* WPd3Cu2 [P4/mmm]: DFT (PBEsol) ΔE_f -0.09 eV per atom
* SrCa₃Pd₄Ag₄ [Pmm2, No. 25]: DFT (r2SCAN) ΔE_f -0.50 eV per atom
* Ag₄TeSeS₆ [P1, No. 1]: DFT (PBEsol) ΔE_f -0.01 eV per atom
* Heusler ZrCu₂In: DFT (PBEsol) ΔE_f -0.27 eV per atom
* Sn₃SbBi₃ [P1̄, No. 2]: PET-OMat-S (machine-learned potential) ΔE_f 0.06 eV per atom
* YAgSn2S4 [P2/m]: TPSS (remark: doubtful: it includes the strain energy of another functional's geometry) ΔE_f -0.86 eV per atom
* Hf₃ZrPt₄Ga₂Bi₂ [C2, No. 5]: hybrid DFT (HSE06) ΔE_f -1.02 eV per atom
* Hf₃TiSe₈ [R3̄m, No. 166]: DFT-LDA (remark: doubtful: it includes the strain energy of another functional's geometry) ΔE_f -1.29 eV per atom
* Sn8Ge4Pb3Si [Pm]: PET-OMat-S (machine-learned potential) ΔE_f 0.14 eV per atom
* Zr₃VS₈ [R3̄m, No. 166]: DFT-LDA (remark: doubtful: it includes the strain energy of another functional's geometry) ΔE_f -1.51 eV per atom
* Ti₂Cr₂C₃ [R3̄m, No. 166]: DFT (PBEsol) ΔE_f -0.29 eV per atom
* CaTiF₆ [C2/m, No. 12]: hybrid DFT (HSE06) ΔE_f -3.83 eV per atom
* Hf3Zr3CoAlIn [P-6]: MACE-MPA-0 (machine-learned potential) ΔE_f -0.26 eV per atom
* SrAu5Ga [I-4m2]: PET-OMat-S (machine-learned potential) ΔE_f -0.43 eV per atom
* TiNb₄Ge₃ [I4/mcm, No. 140]: hybrid DFT (HSE06) (remark: doubtful: it includes the strain energy of another functional's geometry) ΔE_f -0.64 eV per atom
* ZrPdAg [I4mm, No. 107]: rev-vdW-DF2 (remark: doubtful: it includes the strain energy of another functional's geometry) ΔE_f -0.49 eV per atom
* ZrNiSi [Imm2, No. 44]: DFT (PBEsol) ΔE_f -0.94 eV per atom
* NaLi₃Be₄Sb₄ [I4mm, No. 107]: DFT (PBEsol) ΔE_f -0.19 eV per atom
* Ru₂IrRhCo₅Pt [Cm, No. 8]: TM (remark: doubtful: it includes the strain energy of another functional's geometry) ΔE_f 0.12 eV per atom
* Ag₃SbO₄ [P4₁22, No. 91]: DFT (PBEsol) (remark: doubtful: two programs disagree under PBEsol) ΔE_f -0.63 eV per atom
* Pd₆HfGe₄ [P6̄m2, No. 187]: hybrid DFT (HSE06) ΔE_f -0.69 eV per atom
* LaNiN [P4₂/mmc, No. 131]: r²SCAN+rVV10 ΔE_f -0.99 eV per atom
* Zr3Fe2Cu [P4/mmm]: r²SCAN+rVV10 ΔE_f -0.03 eV per atom
* Mo₂NbVSe₈ [Pmm2, No. 25]: r²SCAN+D3(BJ) ΔE_f -0.80 eV per atom
* Mn₃Pd₇ [C2/m, No. 12]: DFT (PBEsol) (remark: not the ground state) ΔE_f -0.17 eV per atom
* Pd₄Cu₃Ga₂ [P3̄m1, No. 164]: hybrid DFT (HSE06) (remark: doubtful: it includes the strain energy of another functional's geometry) ΔE_f -0.55 eV per atom
* AlHfNbO₆ [P4₂nm, No. 102]: hybrid DFT (HSE06) ΔE_f -3.11 eV per atom
* CaIrGa₃ [I4mm, No. 107]: PET-MAD-S 1.6 (machine-learned potential) ΔE_f -0.56 eV per atom
* Mg2Pd5Al [Pbam]: optB88-vdW (remark: doubtful: it includes the strain energy of another functional's geometry) ΔE_f -0.78 eV per atom
* PdPt₃Te₇Se [P1, No. 1]: DFT (r2SCAN) ΔE_f -0.27 eV per atom
* SrPd₂Sb [Pnma, No. 62]: PET-MAD-S 1.6 (machine-learned potential) ΔE_f -0.84 eV per atom
* Ba₂Bi₂O₂Te₃ [C2/m, No. 12]: PBEsol+D3(BJ) (remark: doubtful: it includes the strain energy of another functional's geometry) ΔE_f -1.43 eV per atom